Cs₃SO₄H in P4̄3m; r2SCAN; formation energy per atom -1.6 eV/atom
HgZn₇S₈ (mercury zinc sulfide) in P3m1; PBEsol; formation energy per atom -0.7 eV/atom
WVS₃Se in P3m1; r2SCAN+D3(BJ); formation energy per atom -1.0 eV/atom
Hf₂TaCN in R3m; HSE06 (remark: doubtful: it includes the strain energy of another functional's geometry); formation energy per atom -1.1 eV/atom
AlSn₂GeC₃N in Pm; r2SCAN; formation energy per atom 0.2 eV/atom
C₂H₃HgClN in P2₁/m; optB86b-vdW (remark: doubtful: it includes the strain energy of another functional's geometry); formation energy per atom 0.0 eV/atom
intermetallic Au₆MgAl in Fm3̄m; mBEEF; formation energy per atom -0.4 eV/atom
CaMgCu in I4mm; PET-OMat-S (machine-learned potential); formation energy per atom -0.1 eV/atom
YInI₄ (yttrium indium iodide) in C2/m; rev-vdW-DF2 (remark: doubtful: it includes the strain energy of another functional's geometry); formation energy per atom -1.4 eV/atom
intermetallic Hf₂ZrAl₃ in Cmmm; HSE06; formation energy per atom -0.4 eV/atom
Ga₃Al₂AsN₂P₂ in Cm; SG4; formation energy per atom -0.4 eV/atom
chalcopyrite silver aluminium diselenide; LDA; formation energy per atom -0.6 eV/atom
intermetallic Ru₂Pt in I4/mmm; HSE06; formation energy per atom 0.0 eV/atom
Sc2InGaN4 in R3m; r2SCAN+D3(BJ); formation energy per atom -1.2 eV/atom
intermetallic MgLuPdAg in F4̄3m; r2SCAN+D3(BJ); formation energy per atom -0.5 eV/atom
α-PbO2-type magnesium dihydride, initially orthorhombic Pca2_1; r2SCAN; formation energy per atom -0.3 eV/atom [expt.: MgH2 (P42/mnm): formation enthalpy = -75.3 kJ/mol (298.15 K)]
intermetallic NbCoPd in Imm2; r2SCAN; formation energy per atom -0.1 eV/atom
intermetallic Ti₂AgZn in I4/mmm; PET-OMat-S (machine-learned potential); formation energy per atom 0.0 eV/atom
SrAuCuSi₂ (strontium gold copper silicide) in I4̄m2; WC; formation energy per atom -0.5 eV/atom
WGe₃O₈ in Immm; PBEsol; formation energy per atom -1.8 eV/atom
Fr2MnI6 in Fm-3m; PBEsol; formation energy per atom -1.0 eV/atom
SrCaAuSb in F-43m; r2SCAN; formation energy per atom -1.0 eV/atom
ZnHfN₂ (zinc hafnium nitride) in I4₁/amd; LDA; formation energy per atom -1.5 eV/atom
CsAcSeTe in R3m; PBEsol; formation energy per atom -1.6 eV/atom
intermetallic Cu₄ZnSn in F4̄3m; PET-MAD-S 1.6 (machine-learned potential); formation energy per atom 0.0 eV/atom
Zn4STe3 in P3m1; PET-OMat-S (machine-learned potential); formation energy per atom -0.5 eV/atom
intermetallic V₂MoAl in Ama2; PBEsol; formation energy per atom -0.2 eV/atom
intermetallic TaHfRu₆ in P4/mmm; PBEsol; formation energy per atom -0.2 eV/atom
intermetallic Mg₂Sc₂Rh₃ in R3̄m; PBEsol; formation energy per atom -0.6 eV/atom
intermetallic MgPd₂Ga in P4/mmm; SOGGA; formation energy per atom -0.7 eV/atom
Hf₂TiC₃ (hafnium titanium carbide) in I4/mmm; vdW-DF-cx (remark: doubtful: it includes the strain energy of another functional's geometry); formation energy per atom -1.0 eV/atom
Hf₃ZrN₂S₂ in P3m1; PBEsol; formation energy per atom -1.7 eV/atom